Computed values

ZnBeS2 (P3m1) by DFT (r2SCAN) => mean phonon frequency (Zn) 164 cm-1, mean phonon frequency (Be) 444 cm-1, mean phonon frequency (S) 285 cm-1
Tb(OH)2Cl (P21/m) by DFT (r2SCAN) => strongest infrared line 3723 cm-1, strongest infrared line's intensity 614 km/mol, total infrared intensity 2846 km/mol, highest polar longitudinal frequency 3742 cm-1
K4CaU3O12 (Im-3m), holes by r2SCAN + SOC => Seebeck coefficient at 600 K (doping 1e+18 per cm³) 708 μV/K, Seebeck coefficient at 600 K (doping 1e+19 per cm³) 510 μV/K, Seebeck coefficient at 600 K (doping 1e+20 per cm³) 314 μV/K, Seebeck coefficient at 600 K (doping 1e+21 per cm³) 129 μV/K
ZnSeO3 (Pnma) by DFT (r2SCAN) => static permittivity 15.4
BaAg2 (#191) by DFT (r2SCAN) (remark: without LO-TO splitting) => top optical phonon 126 cm-1
Bi2Pd(SeO3)4 (#14) by DFT (r2SCAN) (remark: without LO-TO splitting) => top optical phonon 833 cm-1
CaY2Se2S2 (#10) by hybrid DFT (HSE06) => electronic permittivity 5.23, refractive index 2.29, birefringence 0.178, reflectance below the gap 0.153, electronic polarisability 26.1 Å³ per formula unit
ZrAuIn (F-43m) by DFT (r2SCAN) => powder d 360 pm/V, largest d with pump and harmonic polarised alike 492 pm/V, refractive index 4.55, Miller ratio 0.047 pm/V
C6H8AgIN2 (#2), conduction-band electrons by HSE06 + SOC => Seebeck coefficient at 900 K (doping 1e+18 per cm³) -714 μV/K, Seebeck coefficient at 900 K (doping 1e+19 per cm³) -516 μV/K, Seebeck coefficient at 900 K (doping 1e+20 per cm³) -318 μV/K, Seebeck coefficient at 900 K (doping 1e+21 per cm³) -125 μV/K
2H-moly disulfide by r2SCAN+rVV10 => mean linear thermal expansion at 300 K 7.4 ppm/K, mean linear thermal expansion from 300 to 1000 K 8.0 ppm/K, fully quasi harmonic thermal expansion at 300 K 7.7 ppm/K, mean Gruneisen parameter at 300 K 0.45, thermal pressure at 300 K 0.86 MPa/K, zero point swelling 0.41 % of volume; vs observed: linear thermal expansion coefficient 5.84 10⁻⁶/K (hexagonal, polycrystal, 300 to 810 K, pellet, 95% dense)
Tl2HgSnSe4 (I-42m) by r2SCAN+rVV10 => energy above hull 0.0 meV/atom, cohesive energy 2.90 eV/atom, density 7.76 g/cm³, formation energy with spin-orbit coupling -0.402 eV/atom; vs observed: density 7.7871 g/cm³ (tetragonal, X-ray density)
PdGeS3 (#12) by r2SCAN+rVV10 => highest mode slope 4.0 cm-1/GPa, highest mode Gruneisen parameter 0.22, least Gruneisen parameter of modes from 50 cm-1 -0.1, bulk modulus 23 GPa